{"compound": "amorphous SiO2 with 4.1×10¹⁴ OH/cm²", "system": "reaction Mo(cht)(CO)3 → Mo(cht)(CO)2* + CO (Mo(cht)(CO)3 = tricarbonyl(cycloheptatriene)molybdenum) at a full inhibitor layer of bis(dimethylamino)dimethylsilane (bound by SiMe2(NMe2)2 + H* → SiC4H12N* + C2H7N; 2.1 per nm²), less one molecule per cell,, lateral cell area 1.45 nm², under 10 Pa of gas", "method": "transition-state theory on r2SCAN+rVV10", "remark": "not checked against measurements; one patch of a glass that a learned potential made; the reference layer relaxed to a lower form; the separated products may be too high; the slab has a lower form; with estimated vibrations", "Arrhenius activation energy of desorption of the gaseous product (250 °C) [eV]": 0.47, "log10 of the prefactor of desorption of the gaseous product in s⁻¹ (250 °C)": 13.6, "log10 of the rate constant of desorption of the gaseous product in s⁻¹ (250 °C)": 9.0}